Compound & Space group & Method & Remark & Heat of formation [eV atom⁻¹] \\
\hline
Sn$_2$HfSiO$_8$ & Immm & r2SCAN & - & -2.5 \\
RuCu3Al8 & C222 & r2SCAN & - & -0.2 \\
SnSiO$_3$ & Cmcm & r2SCAN+D3(BJ) & doubtful: it includes the strain energy of another functional's geometry & -2.0 \\
Ta$_2$AlLuO$_8$ & P2 & WC & doubtful: it includes the strain energy of another functional's geometry & -3.1 \\